Simulation summary

When the (110) ordered Cd₀.₅Zn₀.₅S surface [Pmc2₁] (d_slab = 10.2 Å) is calculated with hybrid DFT (HSE06), the electron affinity is 3.75 eV.

When the (010) MgCN₂ surface [Pnma] (d_slab = 4.9 Å) is calculated with r2SCAN+rVV10, the ionization energy is 5.33 eV.

When the (100) Cu₂SiSSe₂ surface [Cmc2₁] (d_slab = 5.7 Å) is calculated with hybrid DFT (HSE06), the mean distance to the nearest neighbour is 2.245 Å, the distance between the film's outermost nuclei is 3.905 Å and the shortest distance between two atoms is 2.207 Å.

When the (001) WVO₄ surface [P4̄2₁m] (d_slab = 11.1 Å) is calculated with DFT (r2SCAN) (remark: doubtful), the largest spin moment on one atom is 1.609 μB.